Computed values

tetragonal CaAu<sub>6</sub>Si<sub>2</sub> [P4/mmm, No. 123] by r2SCAN meta-GGA → density of states at the Fermi energy 0.28 per eV per atom
VSbO2 [C2/m] by r2SCAN+U → density of states at the Fermi energy 0.28 per eV per atom
AmZnSbO [P4/nmm] by r2SCAN meta-GGA → density of states at the Fermi energy 0.60 per eV per atom
TmPdGa [Pnma] by r2SCAN meta-GGA → density of states at the Fermi energy 0.51 per eV per atom
WRu2Pt [P4/mmm] by r2SCAN meta-GGA → density of states at the Fermi energy 0.40 per eV per atom
hexagonal CaGa<sub>4</sub>Al [P6/mmm, No. 191] by r2SCAN meta-GGA → density of states at the Fermi energy 0.35 per eV per atom
orthorhombic Mg<sub>3</sub>NbRh<sub>4</sub> [Pmmm, No. 47] by r2SCAN meta-GGA → density of states at the Fermi energy 0.38 per eV per atom
tetragonal Zr<sub>3</sub>Cu<sub>2</sub>Au [P4mm, No. 99] by r2SCAN meta-GGA → density of states at the Fermi energy 0.61 per eV per atom
rhombohedral La<sub>2</sub>Pd<sub>6</sub>Al [R-3m, No. 166] by r2SCAN meta-GGA → density of states at the Fermi energy 0.36 per eV per atom
orthorhombic Ca<sub>2</sub>CuGeSi<sub>2</sub> [Fmmm, No. 69] by r2SCAN meta-GGA → density of states at the Fermi energy 0.13 per eV per atom
Sr2ScNi3As4 [P-4m2] by r2SCAN meta-GGA → density of states at the Fermi energy 0.40 per eV per atom
Cs2AgSe6 [P-1] by r2SCAN+rVV10 → density of states at the Fermi energy 0.21 per eV per atom
monoclinic LaCm<sub>2</sub>N<sub>3</sub> [C2/m, No. 12] by r2SCAN meta-GGA → density of states at the Fermi energy 0.070 per eV per atom
trigonal Gd<sub>3</sub>N<sub>2</sub>S [P-3m1, No. 164] by r2SCAN meta-GGA → density of states at the Fermi energy 0.19 per eV per atom
rhombohedral AgTa<sub>4</sub>Te<sub>8</sub> [R-3m, No. 166] by r2SCAN+rVV10 → density of states at the Fermi energy 0.57 per eV per atom
monoclinic Y<sub>2</sub>CuGe [P2<sub>1</sub>/m, No. 11] by r2SCAN meta-GGA → density of states at the Fermi energy 0.49 per eV per atom
monoclinic Ti<sub>6</sub>CS<sub>2</sub> [C2/m, No. 12] by r2SCAN meta-GGA → density of states at the Fermi energy 0.62 per eV per atom
MgAg2Al [P4/mmm] by r2SCAN meta-GGA → density of states at the Fermi energy 0.21 per eV per atom
hexagonal Sc<sub>3</sub>RhPd<sub>2</sub>Ga<sub>3</sub> [P-62m, No. 189] by r2SCAN meta-GGA → density of states at the Fermi energy 0.65 per eV per atom
tetragonal Ba<sub>2</sub>Au<sub>4</sub>In<sub>3</sub>Sn [P-4m2, No. 115] by r2SCAN meta-GGA → density of states at the Fermi energy 0.55 per eV per atom
ScHf2Pd3 [P4/mmm] by r2SCAN meta-GGA → density of states at the Fermi energy 0.84 per eV per atom
tetragonal Ba<sub>2</sub>Ag<sub>3</sub>In<sub>4</sub>Al [P-4m2, No. 115] by r2SCAN meta-GGA → density of states at the Fermi energy 0.47 per eV per atom
tetragonal Y<sub>2</sub>Pd<sub>5</sub>Ag [I4/mmm, No. 139] by r2SCAN meta-GGA → density of states at the Fermi energy 0.18 per eV per atom
tetragonal CuFeAtO<sub>6</sub> [P4<sub>2</sub>nm, No. 102] by r2SCAN+U → density of states at the Fermi energy 0.18 per eV per atom
hexagonal TaWGe [P-62m, No. 189] by r2SCAN meta-GGA → density of states at the Fermi energy 0.28 per eV per atom
Pd2ZrSn [Fm-3m] by r2SCAN meta-GGA → density of states at the Fermi energy 0.41 per eV per atom
tetragonal ZrRuIn<sub>5</sub> [P4/mmm, No. 123] by r2SCAN meta-GGA → density of states at the Fermi energy 0.39 per eV per atom
hexagonal SrIr<sub>2</sub>Ga<sub>9</sub> [P6/mmm, No. 191] by r2SCAN meta-GGA → density of states at the Fermi energy 0.14 per eV per atom
monoclinic La<sub>3</sub>Co<sub>2</sub>Ni<sub>4</sub> [C2/m, No. 12] by r2SCAN meta-GGA → density of states at the Fermi energy 0.49 per eV per atom
hexagonal SrNiCuSi [P-6m2, No. 187] by r2SCAN meta-GGA → density of states at the Fermi energy 0.45 per eV per atom
orthorhombic La<sub>6</sub>IrAg<sub>5</sub> [Cmmm, No. 65] by r2SCAN meta-GGA → density of states at the Fermi energy 0.87 per eV per atom
cubic Pd<sub>12</sub>AuB<sub>4</sub> [Im-3, No. 204] by r2SCAN meta-GGA → density of states at the Fermi energy 0.40 per eV per atom